Simulation summary

DFT-r2SCAN predicts that CoSi₂(111) (Si-terminated)/Ru(0001) CSL interface with Cu in place of Co (most stable site, one solute atom per 0.86 nm², matched at 7:13 surface cells, rotated by 5.2°, Ru strained by 2% and 2%) (remark: an idealized interface, with no sites tried inside the Ru) has a shortest Cu-Si distance from the solute of 2.53 Å, a shortest Cu-Ru distance from the solute of 2.76 Å, a Bader charge of solute Cu of -0.15 e and a Voronoi volume VV of solute Cu of 14.2 Å3.